gas-phase reaction PdCl2(PMe3)2 → PdCl(PMe3)2 + Cl | PBE0-D3(BJ) (remark: not checked against measurements) | BDE at 298 K 360.7 kJ mol⁻¹ | ΔrS(298 K, 1 bar) 154 J/(mol K)